{"compound": "D019 Ti3Sn", "space_group": "P63/mmc", "system": "Ge substituting for Sn, 1 in 6", "method": "PBEsol", "substitutional energy [eV]": -0.3}
{"compound": "CrMnAs", "space_group": "P4/nmm", "system": "Fe substituting for Mn, 1 in 8", "method": "r2SCAN", "remark": "doubtful: it includes the strain energy of another functional's geometry", "substitutional energy [eV]": 0.4}
{"compound": "Co2Al5", "space_group": "No. 194", "system": "Ti atom occupying an Al lattice site (next to 6 Al and 6 Co), 1 of 20 replaced", "method": "TM", "remark": "doubtful: it includes the strain energy of another functional's geometry", "substitutional energy [eV]": 0.3}
{"compound": "Cu3Au-type VIr3", "system": "Sb atom occupying a vanadium lattice site, 1 of 8 replaced", "method": "r2SCAN", "substitutional energy [eV]": 2.4}
{"compound": "KSbP2O8", "space_group": "No. 148", "system": "N atom occupying an O lattice site (4-fold site), 1 of 32 replaced", "method": "r2SCAN+rVV10", "remark": "doubtful: it includes the strain energy of another functional's geometry", "substitutional energy [eV]": 5.9}
{"compound": "TiSnS3Se", "space_group": "No. 44", "system": "Sb atom occupying a Se lattice site, 1 of 6 replaced", "method": "PET-MAD-S 1.6 (machine-learned potential)", "substitutional energy [eV]": 1.6}
{"compound": "NbW3Se8", "space_group": "No. 25", "system": "As atom occupying a Se lattice site (site 2 of 4), 1 of 16 replaced", "method": "r2SCAN+D3(BJ)", "substitutional energy [eV]": 1.5}
{"compound": "Y4CS3", "space_group": "I4/mmm", "system": "N substituting for S (site 1 of 2), 1 in 12", "method": "PET-OMAD-S (machine-learned potential)", "substitutional energy [eV]": 1.5}